Simulation summary

DFT (PBEsol) run on Hf₃HgB₄Bi [P3m1] finished: crystal density = 12.76 g/cc, energy above the lowest-energy combination of other phases = 67 meV/atom, D(EF) = 0.48 per eV per atom